Calculations on Hf4Pd2AgAu5 in I4mm (I4mm chemical order, 10% hetero-pairs) with vdW-DF (remark: doubtful: it includes the strain energy of another functional's geometry) yield an E_f of -0.5 eV atom⁻¹.
Calculations on Ni4Mo3WSe16 in C2 with DFT-r2SCAN yield a volume of 19 Å^3/atom.